DFT results

compound; symmetry; theory; formation energy [eV/atom]
Al2Ge2O7; C2/m; HSE06; -2.3